Task: estimate the DFT (LDA) result for polar o-Hf0.5Zr0.5O2 with 12.5% of the cations replaced by Ga and 3.12% of the O sites left vacant as compensation ((001)-oriented film, ε = +2% (biaxial), one Hf14Zr14Ga4O62 special quasirandom structure, monodomain, x1 along the long cell axis, x3 along P referenced to fluorite) (remark: not checked against measurements; the polar phase is strongly distorted).
Answer: piezoelectric constant d33,f of a clamped film (along its normal) -5.08 pm/V

Task: estimate the r²SCAN+rVV10 result for wurtzite BeO with Zn on 41.7% of the cation sites (stress-free, one quasi-random Be28Zn20O48 cell, single domain) (remark: not checked against measurements).
Answer: piezoelectric constant d33,f of a clamped film (along c) 2.56 pm/V